First-principles data

Q: What does r2SCAN give for the (110) surface of WO3 [P21/c] (remark: perhaps lowered by a distortion)?
A: The surface formation energy is 0.60 J/m2.

Q: What does r2SCAN give for the (10-13) surface of Mg2HfZr3N6 [P3m1]?
A: The surface formation energy is 1.93 J/m2.